Computed values

[r2SCAN meta-GGA] B2 NiBe: root-mean-square Fermi velocity = 4.86 10⁵ m/s, plasma frequency along a = 6.54 eV, plasma frequency along b = 6.54 eV, plasma frequency along c = 6.54 eV
[r2SCAN+rVV10] Mg3H4O [R-3m]: volume = 10.8 Å³ per atom
[DD-r2SCANH with spin-orbit coupling] SrWSiN4 [P1]: excess of the least direct gap over the band gap by DD-r2SCANH = 0.06 eV
[r2SCAN+rVV10 with independent particles and HSE06's gap, where absorption reaches 1 per μm] InSbO4 [Cmmm] (remark: 0.77 eV above the gap): photon energy at which absorption reaches 1 per μm = 3.32 eV